Simulation summary

[revPBE+D3(BJ)] rhombohedral indium gallium aluminum phosphide (In2Ga2AlP5) (space group R3m, #160) (remark: doubtful: it includes the strain energy of another functional's geometry): formation enthalpy = -0.30 eV/atom
[PBE+D3(BJ)] monoclinic Ga1 In3 S1 Se3 (space group Cm, #8), two-dimensional crystal, number of layers: 1: formation enthalpy = -0.47 eV/atom